Computed values

We ran SevenNet-l3i5 (machine-learned potential) on the (010) facet of OsBiSe in P21/c (16.0 Å film) and found that its surface energy γ is 0.70 J/m². When the (100) facet of AuCu3 in I4/mmm (5.6 Å film) is calculated with PBEsol, the surface energy γ is 1.63 J/m². We ran PET-OMat-S (machine-learned potential) on the (100) facet of Ag7In3 in C2/m (14.6 Å film) and found that its surface energy γ is 0.65 J/m². When the (110) facet of Y5Cu4Ga in P4/mmm (7.3 Å film) is calculated with r2SCAN, the surface energy γ is 1.19 J/m². We ran HSE06 on the (100) facet of ZrNbGa in I4/mmm (9.6 Å film) (remark: doubtful: it includes the strain energy of another functional's geometry) and found that its surface energy γ is 2.30 J/m². When the (11-20) surface of SrAuBi in P63mc (12.1 Å film) is calculated with PBEsol, the surface energy γ is 0.67 J/m². We ran LDA on the (001) facet of LiO in Pnma (12.3 Å film) (remark: doubtful: it includes the strain energy of another functional's geometry) and found that its surface energy γ is 1.25 J/m². We ran r2SCAN on the (010) facet of BaGaSnSb3 in P21/m (6.7 Å film) (remark: doubtful: it includes the strain energy of another functional's geometry) and found that its surface energy γ is 0.35 J/m². When the (001) facet of TlCO2H in Pnna (11.7 Å film) is calculated with GAM (remark: doubtful: it includes the strain energy of another functional's geometry), the surface energy γ is 0.22 J/m². We ran r2SCAN on the (010) facet of V2CuGa in P21/m (9.4 Å film) and found that its surface energy γ is 2.11 J/m². We ran EAM (force field) on the (100) facet of FeCoPt2 in I4/mmm (3.8 Å film) and found that its surface energy γ is 2.71 J/m². When the (100) facet of In2Al3P2As3 in Imm2 (8.1 Å film) is calculated with HSE06, the surface energy γ is 0.71 J/m². We ran HSE06 on the (010) facet of VCr5 in Cmmm (18.0 Å film) (remark: doubtful: it includes the strain energy of another functional's geometry) and found that its surface energy γ is 3.77 J/m². When the (001) facet of Ba5P4 in Cmce (16.7 Å film) is calculated with LDA (remark: doubtful: it includes the strain energy of another functional's geometry), the surface energy γ is 0.48 J/m². When the (001) facet of Nb2Ni7 in C2/m (17.6 Å film) is calculated with rMS-RPBEl (remark: doubtful: it includes the strain energy of another functional's geometry), the surface energy γ is 2.49 J/m². When the (11-20) surface of Sc2C in P-3m1 (6.6 Å film) is calculated with PBEsol, the surface energy γ is 1.66 J/m². We ran r2SCAN+SOC on the (111) facet of L12 TaRh3 in Pm-3m (11.1 Å film) and found that its surface energy γ is 2.62 J/m². When the (010) facet of Sr5Ca in Pmmn (12.5 Å film) is calculated with PBEsol, the surface energy γ is 0.47 J/m². We ran SCAN on the (100) facet of RbSrCl2Br in P4/mbm (11.4 Å film) (remark: doubtful: it includes the strain energy of another functional's geometry) and found that its surface energy γ is 0.27 J/m². When the (110) facet of InSb in P42/mnm (8.4 Å film) is calculated with r2SCAN, the surface energy γ is 0.86 J/m². When the (110) facet of Sr2Ir in Fm-3m (10.1 Å film) is calculated with PBEsol, the surface energy γ is 0.70 J/m². When the (111) facet of Ni2As in Fm-3m (15.6 Å film) is calculated with HSE06 (remark: doubtful: it includes the strain energy of another functional's geometry), the surface energy γ is 0.82 J/m². We ran vdW-DF on the (110) facet of RhCu4Al5 in P4/m (9.3 Å film) (remark: doubtful: it includes the strain energy of another functional's geometry) and found that its surface energy γ is 1.35 J/m². We ran r2SCAN+SOC on the (001) facet of Ca8PtIn2 in C2/m (6.7 Å film) (remark: doubtful: it includes the strain energy of another functional's geometry) and found that its surface energy γ is 0.70 J/m². We ran PBEsol on the (100) surface of TiNbSb in P4/nmm (8.8 Å film) and found that its surface energy γ is 1.89 J/m². When the (100) surface of Li2RaSiS4 in I-42m (9.9 Å film) is calculated with r2SCAN, the surface energy γ is 0.50 J/m². We ran SevenNet-l3i5 (machine-learned potential) on the (11-20) facet of Mg4Ag3Ge in R-3m (4.7 Å film) and found that its surface energy γ is 0.60 J/m². When the (101) facet of Ta2NbAl2 in P4/mbm (12.4 Å film) is calculated with TM (remark: doubtful: it includes the strain energy of another functional's geometry), the surface energy γ is 2.87 J/m². When the (001) surface of pyrite PdN2 in Pa-3 (12.1 Å film) is calculated with r2SCAN (remark: doubtful: the cells may differ in a second way, such as a distortion that only some of them made, so their differences needn't come from the stated change), the surface energy γ is -0.76 J/m². When the (110) surface of Sc2RuCo in Fm-3m (4.4 Å film) is calculated with HSE12s (remark: doubtful: it includes the strain energy of another functional's geometry), the surface energy γ is 1.13 J/m². We ran PET-OMat-S (machine-learned potential) on the (001) surface of NbCo in Pnma (5.0 Å film) and found that its surface energy γ is 2.14 J/m². We ran PBEsol on the (11-20) facet of V3CoNi2Si3 in P3m1 (7.4 Å film) and found that its surface energy γ is 1.86 J/m².